First-principles data

r2SCAN run on SiC (carborundum) (P42/mnm) finished: shear modulus = 160 GPa, E-modulus = 384 GPa [experiment: SiC (phase not stated): shear modulus 190 GPa (typical value), Young's modulus 420 GPa (297 K, CVD)]
r2SCAN run on Co2 Ga3 Mn5 V2 (I4mm), (001) surface plane finished: γ_surf = 1.65 J m-2
r2SCAN run on Au6 Si3 Y2 (P-62m) finished: E_f = -0.58 eV per atom
r2SCAN run on Sr9Pb3Cu6Sn6Sb2Se32 (R3) finished: shear modulus = 16 GPa, E-modulus = 43 GPa
r2SCAN run on Ca1 Nd2 Sc4 Te8 Y1 (C2/m), NM calculation finished: calculated density = 5.93 g/cm³, DOS(EF) = 0.673 per eV per atom
Boltzmann transport at a constant relaxation time (r2SCAN's bands fitted to HSE06's, with spin-orbit coupling) run on full-Heusler Fe2TiGe (Fm-3m), temperature: 600, bands: hse06, doping: 21 finished: thermopower at 600 K for electron doping of 10²¹ cm⁻³ within the constant scattering time approximation = -289 uV/K, electron conductivity effective mass at n = 10²¹ cm⁻³ and 600 K = 3.80 m_0, Nv*K* (n-type, n = 10²¹ cm⁻³, T = 600 K) = 4.3, maximum n-type power factor at 600 K (τ = 10 fs) = 62.1 μW/(cm K²), maximum n-type power factor along the best axis at 600 K (τ = 10 fs) = 62.1 μW/(cm K²), thermoelectric power factor (PF) anisotropy ratio, best/worst axis, with electron doping optimized for the best axis (T = 600 K) = 1.0
r2SCAN, averaged at 300 K, over all directions run on Ga1 In1 Mg1 O8 Zn4 (R3m) finished: mean hole effective mass mh* = 2.01 m_0
perturbation theory (r2SCAN) run on Bi2 Nb3 Te5 (R3m) finished: high-frequency dielectric constant ε∞ used in the AMSET calculation = 24.6
r2SCAN run on O6 Te2 Tl1 (C2/m) finished: calculated density = 6.96 g/cm³, signed distance to the hull of all other phases (positive above) = -22 meV per atom, atomisation energy per atom = 3.65 eV per atom
r2SCAN run on Li6Al2Si (P-3m1) finished: volume per atom = 15.7 Å^3/atom
r2SCAN+D3 run on Be3 Br2 I4 (Pna21) finished: ν of the most intense IR absorption = 400 1/cm, integrated molar absorption coefficient of the strongest IR line = 1512 km/mol per formula unit, total integrated infrared absorption intensity per unit volume = 10.27 km/mol per Å³, strength of the most intense infrared absorption line normalised to the summed strength of all lines = 50 %, ω_max(Γ) without LO-TO splitting = 550 1/cm
perturbation theory (r2SCAN) run on Cu1 Ga3 P2 Se2 (P-4m2) finished: high-frequency dielectric constant ε∞ used in the AMSET calculation = 9.4
r2SCAN run on Os2 Th1 (Fd-3m) finished: E_f = -0.25 eV per atom
r2SCAN run on rock-salt MgSe (Fm-3m) finished: calculated density = 4.18 g/cm³, signed distance to the hull of all other phases (positive above) = 11 meV per atom, atomisation energy per atom = 3.58 eV per atom [experiment: density 4.21 g/cm³ (rock salt); MgSe (phase not stated): cohesive energy 3.43 eV per atom (heats of formation)]
r2SCAN run on Bi1 Pb2 Tl4 (Immm) finished: bulk modulus B = 36 GPa
r2SCAN run on Ba1 O4 Ru2 (Pmmn), (010) surface plane finished: γ_surf = 0.77 J m-2
r2SCAN+rVV10 run on As1 O6 Sb3 (P21) finished: calculated density = 5.33 g/cm³, signed distance to the hull of all other phases (positive above) = 18 meV per atom, atomisation energy per atom = 4.26 eV per atom
r2SCAN run on GaAlS3 (Cc), (10-1) surface finished: γ_surf = 0.56 J m-2
r2SCAN run on C3 Re1 W2 (P-6m2) finished: bulk modulus B = 415 GPa
r2SCAN+rVV10 run on Br1 Hf1 K2 Te2 (P-3m1) (remark: the magnetic order is undecided) finished: maximum magnetic moment on an individual atom = 0.10 μ_B, saturation magnetization = 0.01 T, abs(P(EF)) = 17 %, energy of the lowest non-ferromagnetic order relative to the ferromagnetic state = 1 meV per magnetic atom
r2SCAN+rVV10 run on Ga4Al2Sb5As (P3m1) finished: calculated density = 5.10 g/cm³, signed distance to the hull of all other phases (positive above) = 31 meV per atom, atomisation energy per atom = 3.30 eV per atom
r2SCAN run on Ir1 Os2 Re4 (P63/mmc) finished: net magnetic moment μ = 0.00 μB per atom
r2SCAN+U run on Na2 Ni1 O4 Pb1 (C2/c), temperature: 300 (remark: without scattering by spins) finished: lattice thermal conductivity along the most conductive direction at 300 K (BTE, r2SCAN+U) = 4.99 W/(m·K), directionally averaged isotopically pure lattice thermal conductivity κ_lat at 300 K from the Boltzmann transport equation with r²SCAN+U = 3.81 W/(m·K), lattice thermal conductivity along the a axis at 300 K from the Boltzmann transport equation with r2SCAN+U = 3.33 W/(m·K), lattice thermal conductivity along the b axis at 300 K (BTE, r2SCAN+U) = 3.13 W/(m·K), κph ∥ c (300 K, BTE, r2SCAN with Hubbard U) = 4.64 W/(m·K)
r2SCAN run on BaPd (Pm-3m) finished: E_f = -0.51 eV per atom